Simulation summary

r2SCAN+rVV10 shifted to the HSE06 gap run on CsNaHgS2 (space group Cmme) finished: n_∞ = 2.07, electronic contribution to the dielectric constant = 4.28, RI at 589 nm = 2.16, birefringence Δn at long wavelengths = 0.180, optical birefringence at 589 nm = 0.211, constringence = 15
r2SCAN+rVV10 run on NbP2NCl12 (space group C2/c) finished: V_zz(Nb) = 1.40 ×10²¹ V/m², EFG asymmetry parameter η at the Nb site = 0.85, magnitude of the Nb quadrupole coupling constant = 10.9 MHz, Nb NQR frequency ν_NQR (highest line) = 1.70 MHz, V_zz(P) = -4.69 ×10²¹ V/m², EFG asymmetry parameter η at the P site = 0.11
r²SCAN run on Ag6Au2Al (space group C2/m) finished: mean atoms-in-molecules (AIM) basin volume for Ag = 17.2 Å3, mean atoms-in-molecules (AIM) basin volume for Au = 21.9 Å3, mean atoms-in-molecules (AIM) basin volume for Al = 7.8 Å3
r2SCAN+U shifted to the HSE06 gap run on Mn2NbV3O12 (space group C2/m) finished: n_∞ = 2.37, electronic contribution to the dielectric constant = 5.62, RI at 589 nm = 2.56, birefringence Δn at long wavelengths = 0.253, optical birefringence at 589 nm = 0.336, absorption threshold for vertical transitions at α = 1 μm⁻¹ = 2.38 eV
r²SCAN run on Sc2ZrFe4Ge4 (space group Immm) finished: largest local spin moment inside an integration sphere = 2.54 Bohr magnetons, total energy of the lowest non-AM ordering minus that of the lowest AM ordering = -14 meV per magnetic atom
r²SCAN run on Li3TbY2S6 (space group C2/m) finished: Li–S nearest-neighbor distance = 2.73 angstrom, Y–S nearest-neighbor distance = 2.73 angstrom, Tb–S nearest-neighbor distance = 2.74 angstrom
r2SCAN shifted to the HSE06 gap run on CaZrSi2O7 (space group C2) finished: absorption threshold for vertical transitions at α = 1 μm⁻¹ = 6.72 eV, theoretical excess of the optical onset over the energy gap = 0.13 eV, absorption threshold for vertical transitions at α = 10 μm⁻¹ = 6.98 eV, direct optical absorption coefficient α at λ = 589 nm = 0.00 per μm, theoretical maximum power conversion efficiency of a 0.5 μm thick solar cell from direct absorption = 0.0 %
r2SCAN+U run on Tl2AgPu3O12 (space group R-3m) finished: magnetization M = 0.06 μ_B/atom